Cu6La2Sr [#191], (10-10) surface, 19.1 Å film by PBEsol → density of states within about 0.2 eV of the Fermi level 0.715 states/eV per atom
PdRb2SSe [#36] by r2SCAN+D3(BJ)-ATM → mean electron mass 0.76 electron masses
zinc tin antimonide [#122], chromium replacing tin (Cr_Sn), 1 in 8 by LDA (remark: doubtful: the run may have ended in a false, metastable or unconverged electronic or spin state) → computed gap between filled and empty levels 0.000 eV
NiMoP [#62] by LDA → density of states within about 0.4 eV of the Fermi level 0.753 states/eV per atom